Computed values

## Fe₂Al (space group I4/mmm)
r2SCAN results
E_f: -0.20 eV per atom

## LaAu2F8 (space group I422)
r2SCAN results
E_f: -2.27 eV per atom

## Sr₂YGaTe₅ (space group Cmc2₁)
r²SCAN+rVV10 results
E_f: -1.48 eV per atom

## Ni₃Ir (space group P6₃/mmc)
r2SCAN results
E_f: 0.04 eV per atom

## FeCo (space group Cm)
r2SCAN results
E_f: -0.15 eV per atom

## YCo3 (space group Cmcm)
r2SCAN results
E_f: -0.09 eV per atom

## Cs₂HgI (space group Cmcm)
r²SCAN+rVV10 results
E_f: -0.96 eV per atom

## BiCu₅S₄ (space group Pmmn)
r2SCAN results
E_f: -0.18 eV per atom

## NH₄SbO₂ (space group P2₁/c)
r²SCAN+rVV10 results
E_f: -0.84 eV per atom

## VCoIrAl (space group F-43m)
r2SCAN results
E_f: -0.67 eV per atom

## RaYbSi4N7 (space group P63mc)
r2SCAN results
E_f: -1.36 eV per atom

## Ra₂AsBr (space group R-3m)
r²SCAN+rVV10 results
E_f: -1.76 eV per atom

## PdPt3Ga2 (space group Pmc21)
r2SCAN results
E_f: -0.61 eV per atom

## Mg₅AgIn₂Ga₂ (space group P4/mbm)
r2SCAN results
E_f: -0.09 eV per atom

## Sn₄As₆P (space group Cc)
r²SCAN+rVV10 results
E_f: 0.04 eV per atom

## ZnCoTi(PO₄)₃ (space group R3c)
r²SCAN+U results
E_f: -2.37 eV per atom